DFT results

wurtzite ZnO (P63mc), Cu on Zn's site next to Na on Zn's site; HSE06 (remark: a level of Na_Zn may be missing); binding energy (positive if they attract) (Cu_Zn(+1) + Na_Zn(-1) → Cu_Zn–Na_Zn(0)) 0.64 eV; binding energy (positive if they attract) (Cu_Zn(0) + Na_Zn(-1) → Cu_Zn–Na_Zn(-1)) 0.14 eV
Ac2GeAt2 (No. 166); r2SCAN+rVV10; calculated band gap 0.7 eV
Ru3Sn7 (110) (No. 229), terminated by a half layer of Sn, with Ru beneath; r²SCAN; tensile surface stress averaged over directions 0.3 N/m
cubic perovskite EuPdH3 (111), EuH3-terminated, with Pd beneath; r²SCAN; work function 1.9 eV
Pd4Ge (001) (No. 65), terminated by a half layer of Pd, with Pd2Ge beneath; r²SCAN; work function 4.5 eV
NaTi5Se8 (100) (No. 12), Se-terminated, with Ti beneath; r²SCAN; work function 4.7 eV
YTi2O5 (No. 59); r²SCAN; energy above hull 74 meV/atom; cohesive energy 6.89 eV/atom; density 4.32 g/cm³
Hf3ZrO8 (No. 2), oxygen vacancy defect, Wyckoff 2i, x = 0.43, y = 0.35, z = 0.83, growth conditions giving the defect its lowest formation energy; r2SCAN with HSE06 band edges (remark: further charges may be stable); formation energy with Fermi level in mid gap -0.69 eV
Mg7In (101) (No. 139), terminated by a half layer of In, with Mg beneath; r²SCAN; tensile surface stress averaged over directions 0.3 N/m
Pd2OCl2 (palladium(II) oxide chloride) (No. 141), (112)-oriented surface, Cl-terminated, with a half layer of Pd and PdO beneath; r²SCAN; empty surface states below conduction bottom 0.61 eV; tensile surface stress averaged over directions -0.4 N/m
Dy2ZnS4 (No. 62), dysprosium interstitial; r2SCAN with HSE06 band edges (remark: further charges may be stable); emission width at 300 K (hole capture at charge +2) 0.35 eV
Pd2Sn (Pnma), (001) surface, ending in Pd over Sn; r²SCAN; work function 4.5 eV